tetragonal LuOsSi3 in I4mm was studied in r²SCAN, where its formation energy equals -0.5 eV per atom.

Within r²SCAN, NaLiC12 in P-6m2 is found to have a formation energy of 0.0 eV per atom.

Within HSE06+D3, monoclinic HfSeS2 in P21/m is found to have a formation energy of -1.3 eV per atom.

Within r²SCAN, monoclinic GeMoO4 in C2/m is found to have a formation energy of -1.9 eV per atom.

Within r2SCAN+rVV10, cubic TaRuOsIn in F-43m is found to have a formation energy of -0.3 eV per atom.

Within r²SCAN, orthorhombic CdSc2O4 in Cmcm is found to have a formation energy of -3.1 eV per atom.

Within r2SCAN+rVV10, trigonal PbSe2 in P-3m1 is found to have a formation energy of -0.2 eV per atom.

Within r²SCAN, rhombohedral PbZrO3 in R3c is found to have a formation energy of -2.7 eV per atom.

Within r²SCAN, orthorhombic MgHf3N in Cmcm is found to have a formation energy of -0.7 eV per atom.

Within r2SCAN+rVV10, cubic ReTeSe in F-43m is found to have a formation energy of -0.3 eV per atom.

tetragonal Ba2TaNb4O9 in P4/mmm was studied in r²SCAN, where its formation energy equals -2.8 eV per atom.

Within r2SCAN+rVV10, monoclinic NO2F in C2/c is found to have a formation energy of -0.5 eV per atom.

Cs4NiVO6 in P-1 was studied in r2SCAN+U, where its formation energy equals -1.9 eV per atom.

orthorhombic BiMgO(BO3) in Pnma was studied in HSE06, where its formation energy equals -2.1 eV per atom.

PbBi2S4 in Pnma was studied in HSE06, where its formation energy equals -0.4 eV per atom.

Within HSE06+D3, BaGeSb2 in I-42d is found to have a formation energy of -0.5 eV per atom.

Within PBEsol, trigonal DyMg2Ir3 in P-3m1 is found to have a formation energy of -0.4 eV per atom.

Within r²SCAN, Al4Si3O12 in Pnma is found to have a formation energy of -3.0 eV per atom.

Within rev-vdW-DF2, monoclinic Zr2As3Se7 in P21/m (treated as non-magnetic) is found to have a formation energy of -0.7 eV per atom.

Within r²SCAN, rhombohedral Ba3Lu4O9 in R3 is found to have a formation energy of -3.5 eV per atom.

Within r2SCAN+rVV10, Ni4Bi3 in Cmcm is found to have a formation energy of 0.1 eV per atom.

orthorhombic Ge3Si in Pmc21 was studied in HSE06, where its formation energy equals 0.0 eV per atom.

hexagonal AlMoO3 in P-6m2 was studied in r2SCAN+U, where its formation energy equals -2.6 eV per atom.

orthorhombic Cs2SiO2F2 in Pnma was studied in r²SCAN, where its formation energy equals -2.9 eV per atom.

tetragonal Ba4HgAl6O14 in I-42m was studied in r²SCAN, where its formation energy equals -3.0 eV per atom.

Experiment gives SiS2 (Ibam) a formation enthalpy of -250.6 kJ/mol (298 K). Within HSE06, orthorhombic SiS2 in Pna21 is found to have a formation energy of -0.7 eV per atom.

orthorhombic Mo2Ir3B5 in Imm2 was studied in r²SCAN, where its formation energy equals -0.4 eV per atom.

Within r2SCAN+rVV10, triclinic InSiPS in P1 is found to have a formation energy of -0.4 eV per atom.

Within rev-vdW-DF2, rhombohedral Sb4Te3 in R-3m is found to have a formation energy of -0.1 eV per atom.

monoclinic Ba3Al2ThO8 in P21 was studied in PBEsol, where its formation energy equals -3.1 eV per atom.

rhombohedral Zn2GaSbO6 in R3 was studied in HSE06, where its formation energy equals -1.6 eV per atom.

Within r²SCAN, TiNBr in P4/nmm is found to have a formation energy of -1.6 eV per atom.